Q: What does HSE06+D3(BJ) give for a substitutional tin impurity at the niobium site in NbVO5 in C2/m, No. 12 (site fraction 1/6) (remark: doubtful: it includes the strain energy of another functional's geometry)?
A: The substitution energy E_sub is 5.79 eV.

Q: What does r2SCAN give for a substitutional chromium impurity at the iron site (next to 8 Fe) in D03 Fe3Ge (site fraction 1/24) (remark: doubtful: two programs disagree under PBEsol)?
A: The substitution energy E_sub is 0.82 eV.

Q: What does r2SCAN+D3(BJ)-ATM give for a substitutional potassium impurity at the calcium site in titanite-type CaGe2O5 in C2/c, No. 15 (site fraction 1/4)?
A: The substitution energy E_sub is 5.59 eV.

Q: What does SOGGA give for Bi substituting for Sn (next to 2 Ge and 2 Sn) in Sn2Ge3 in C2 (1 in 12) (remark: doubtful: it includes the strain energy of another functional's geometry)?
A: The substitution energy E_sub is 0.78 eV.

Task: estimate the r2SCAN result for a substitutional niobium impurity at the iron site (8-fold site) in eta-Fe5Si3 (site fraction 1/20) (remark: doubtful).
Answer: substitution energy E_sub 1.37 eV

Q: What does PET-OMat-S (machine-learned potential) give for a substitutional chromium impurity at the nickel site (site 1 of 2) in Ni3GeS4 in I-42m, No. 121 (site fraction 1/12)?
A: The substitution energy E_sub is 0.08 eV.

Task: estimate the SevenNet-l3i5 (machine-learned potential) result for a substitutional cadmium impurity at the gallium site (next to 3 As and 1 P) in Ga3Al2P2As3 in C2, No. 5 (site fraction 1/9).
Answer: substitution energy E_sub 0.76 eV

Task: estimate the r2SCAN+SOC result for a substitutional boron impurity at the carbon site (site 2 of 7) in TiHf5NbC7 in Cm, No. 8 (site fraction 1/21) (remark: doubtful: it includes the strain energy of another functional's geometry).
Answer: substitution energy E_sub 1.00 eV

Task: estimate the MS-B86bl result for Ni substituting for Ru (next to 3 La and 6 Mg) in MgLaRu in P31m (1 in 9) (remark: doubtful: it includes the strain energy of another functional's geometry).
Answer: substitution energy E_sub -0.88 eV

Task: estimate the PBEsol result for a substitutional gallium impurity at the silicon site (site 1 of 2) in Mo4Co4GeSi3 in C2, No. 5 (site fraction 1/9).
Answer: substitution energy E_sub 0.93 eV

Q: What does optB88-vdW give for a substitutional yttrium impurity at the lanthanum site (site 2 of 2) in La5GaTe8 in I-4, No. 82 (site fraction 1/10) (remark: doubtful: it includes the strain energy of another functional's geometry)?
A: The substitution energy E_sub is 0.69 eV.

Q: What does PBEsol give for a substitutional thallium impurity at the gallium site in VGa2Al8 in P-1, No. 2 (site fraction 1/6)?
A: The substitution energy E_sub is 1.19 eV.

Q: What does PET-OMat-S (machine-learned potential) give for a substitutional cobalt impurity at the platinum site in Mg2Sc3Pt3 in P63/mcm, No. 193 (site fraction 1/12)?
A: The substitution energy E_sub is 2.33 eV.

Task: estimate the PET-OMat-S (machine-learned potential) result for a substitutional carbon impurity at the sulfur site in 1T-VS2 in P-3m1, No. 164 (site fraction 1/18) (remark: doubtful: it includes the strain energy of another functional's geometry).
Answer: substitution energy E_sub 2.85 eV

Task: estimate the HSE06 result for a substitutional chlorine impurity at the carbon site in Ni6In2C in P4/mmm, No. 123 (site fraction 1/4).
Answer: substitution energy E_sub 1.28 eV

Task: estimate the r2SCAN result for a substitutional titanium impurity at the yttrium site in YTaN2 in Pnma, No. 62 (site fraction 1/8).
Answer: substitution energy E_sub 1.73 eV